Simulation summary

C<sub>2</sub>H<sub>4</sub>S<sub>2</sub> [Pna2<sub>1</sub>], P = 3 GPa; vdW-DF; volume: 12.4 Å³ per atom
LuPdAl [Pnma], -1.5% axial strain in the [001] direction; PET-OMAD-S (machine-learned potential); strain energy: 1.339 meV per atom; uniaxial normal stress (compression negative): -1.558 GPa